Compound	System	Theory	Remark	Net Rh growth per cycle (300 °C) [atoms/nm²]	Net Rh growth per cycle (400 °C) [atoms/nm²]
thermal ALD of Rh on Rh(111) from [RhCl(CO)2]2, then N2H4	doses: 10 Pa for 2 s then 100 Pa for 10 s, with 5 s purges	a mean-field microkinetic model on optB88-vdW//rev-vdW-DF2 (worse than guessing on published processes)	this model missed its lab check; the model has no sink for the precursor's carbon, so any that stays limits growth; unlimited, CVD-like growth from an endless supply of gas	6.2	200